Computed values

[r2SCAN meta-GGA] A-type lanthana, Cu dopant on a La site: Q_Bader(Cu), q = +4 = 1.27 e, Q_Bader(Cu), q = +3 = 1.26 e, Q_Bader(Cu), q = +2 = 1.26 e, Q_Bader(Cu), q = 0 = 1.23 e, Q_Bader(Cu), q = -1 = 1.07 e, Q_Bader(Cu), q = -2 = 0.58 e
[r²SCAN+rVV10] CuCl(110), top Cu atom (originally bonded to 3 Cl) carrying 1 CH3 (the surface has 1 Cl fewer), 1.60 nm² cell (remark: the whole slab distorted, so it may not be the real surface): QTAIM charge of the Cu atom = 0.53 e, overall QTAIM (Bader) charge of the ligands = -0.30 e, outward shift of the Cu atom = -0.11 Å, minimum Cu-surface bond length = 2.25 Å, number of surface atoms still bonded to the Cu atom = 2